DFT results

Crystal, Symmetry, Case, Method, Electron chemical potential at 300 K measured from the top of the valence band [eV], Proportion of dopant charge neutralised by intrinsic point defects [%]
Zn3BeTe4, P-43m, "density: 18, kelvin: 300, masses: electron 0.59 hole 1.72", the equilibrium of acceptors and holes, 0.12, 0.0